DFT results

crystal	space group	method	result	measured
ScRh₂Ag	P4/mmm	PET-OMat-S (machine-learned potential)	shear modulus (Hill average) 56.77 GPa; Young's modulus (Hill average) 150.3 GPa; elastic constant C11 199.3 GPa; elastic constant C12 102.2 GPa; elastic constant C13 124.0 GPa; elastic constant C33 183.9 GPa	-
rhombohedral sodium azide	-	GGA-PBEsol	mean electronic relative permittivity 2.346; long-wavelength refractive index (mean over directions) 1.532; birefringence (extraordinary less ordinary index) 0.428	electronic permittivity = 2.2, refractive index = 1.52 (along c), size of the birefringence = 0.36 (at 589 nm)